PBEsol on HSE06 bands predicts that negative charge carriers (e⁻) in β-GaSe [P63/mmc] (remark: Along at least one direction, the mobility isn't converged; The power factor isn't converged with the carriers' mesh of wavevectors) has an effective density of states N_eff at 300 K of 0.53 ×10¹⁹ per cm³, a model-predicted Seebeck coefficient α at a doping level of 1e18 cm⁻³ and T = 300 K of -330 μV K⁻¹, a highest model-predicted power factor (PF) at 300 K of 10 μW/(cm K²), a high-frequency dielectric constant of 6.60, a static dielectric constant of 8.7 and a ħω_max of 38 meV.

r2SCAN gives Zr2Pt2AlSb [I-42d] (at a temperature of 300 K) a κL ∥ a (within one 100 nm grain) of 6.2 W/mK, an intragranular κ_lat along the b axis (grain size 100 nm) of 6.2 W/mK and a grain-interior phonon thermal conductivity parallel to c at 100 nm grain size of 5.8 W/mK.

HSE06 with spin–orbit coupling predicts that holes in Na4SiO4 [P-1] (remark: The holes are so heavy that they may hop rather than move in bands, which the calculation assumes) has a S at carrier concentration 1e+18 cm⁻³ and T = 900 K of 921 μV K⁻¹, a S at carrier concentration 1e+19 cm⁻³ and T = 900 K of 723 μV K⁻¹, a S at carrier concentration 1e+20 cm⁻³ and T = 900 K of 524 μV K⁻¹ and a S at carrier concentration 1e+21 cm⁻³ and T = 900 K of 327 μV K⁻¹.

r2SCAN predicts that chalcopyrite MgSiP2 (at a temperature of 600 K) has a third-order anharmonic force in classically sampled thermal configurations as a percent of the harmonic force of 23, a Γ_4ph as a percentage of Γ_total for heat-carrying phonons of 13 and a percent of lattice heat conduction due to interband phonon tunneling of 3.

r2SCAN predicts that AgMgPt2O6 [Cmmm] (at a temperature of 600 K) has a median mean free path of heat-carrying phonons of 22 nm, a median velocity of the phonons responsible for heat conduction of 2.9 km s⁻¹ and a median phonon lifetime (heat-carrying modes) of 7.2 ps.

r2SCAN predicts that NaTbO2 [I41/amd] has a first-neighbor distance r(Tb–O) of 2.30 Å and a first-neighbor distance r(Na–O) of 2.32 Å.

r2SCAN+U gives Ag2CuFeO4 [P2/m] a root-mean-square displacement of silver atoms along a at 298 K of 0.100 Å, an RMS atomic displacement (Ag, b axis, 298 K) of 0.101 Å, a u_rms,∥c(Ag, 298 K) of 0.076 Å, a root-mean-square displacement of copper atoms along a at 298 K of 0.066 Å, an RMS atomic displacement (Cu, b axis, 298 K) of 0.069 Å and a u_rms,∥c(Cu, 298 K) of 0.073 Å.

HSE06 predicts that Zn3Al2SeS5 [R3] has a high-frequency dielectric constant of 4.89, a refractive index n of 2.21, a Δn of 0.013, a below-bandgap Fresnel reflectance of 0.142 and an electronic polarizability of 31.5 Å³ per formula unit.